wurtzite AlN [P63mc], Ti_Al-H_i, charge -2, spin 1, about Cs symmetry, nucleus: Al with 4 N at 1.80 to 1.91 Å, 3.15 Å from the atom with the most spin, mean of 2 alike by HSE06 (remark: the isotropic part lacks core polarization) -> ²⁷Al principal hyperfine constant A_ii (smallest in magnitude) 12.6 MHz, principal ²⁷Al hyperfine coupling of second-largest magnitude 12.7 MHz, largest-magnitude principal value of the ²⁷Al hyperfine tensor 14.9 MHz
α-Al2O3 [R-3c], interstitial Co, charge 0, spin 1/2, about C1 symmetry, nucleus: Al with 5 O at 1.83 to 1.99 Å, 2.38 Å from the atom with the most spin by HSE06 (remark: this charge is never the stable one; the isotropic part lacks core polarization) -> ²⁷Al principal hyperfine constant A_ii (smallest in magnitude) -33.1 MHz, principal ²⁷Al hyperfine coupling of second-largest magnitude -33.9 MHz, largest-magnitude principal value of the ²⁷Al hyperfine tensor -35.5 MHz